- tetragonal Ta3Hf4 (No. 139): DFT (PBEsol) bulk modulus K 135 GPa
- orthorhombic TaV2Ni6Hg3 (No. 65): DFT (PBEsol) (remark: without LO-TO splitting) maximum zone-center phonon frequency (no LO-TO splitting) 285 cm-1